Formula, Space group, Case, Method, Remark, Result
tetragonal PdTiZr, P4/mmm, -, PBEsol, -, density of states within about 0.4 eV of the Fermi energy 0.792 states/eV per atom
monoclinic IrCs₂F₂Br₄, C2/m, -, vdW-DF2, -, calculated largest E_g near the Fermi energy 1.388 eV; calculated energy gap between occupied and unoccupied states 0.000 eV
hexagonal In₃Ca, P6₃/mmc, "neutral boron in an interstitial position (Bᵢ), cell size N_atoms = 24", PBEsol, -, density of states within about 0.4 eV of the Fermi energy 0.476 states/eV per atom
monoclinic lanthanum titanium trioxide, C2/m, "(001) surface plane, thickness t = 11.7 Å", r2SCAN, -, surface energy per unit area 1.51 J/m2
NiAgCu4, P-3m1, "(11-20) surface, 7.8 Å film", HISS, doubtful, work function 4.23 eV
Hg2MgO3, Cmc21, -, PBEsol+D3(BJ), -, mean atomic volume 15.0 Å³ per atom
Ta5Al3, Fmmm, -, HSE03+SOC, -, density of states within about 0.4 eV of the Fermi energy 0.429 states/eV per atom
SrNbO3, I4/mcm, "(100) surface, 11.3 Å film", PBEsol, -, work function 2.76 eV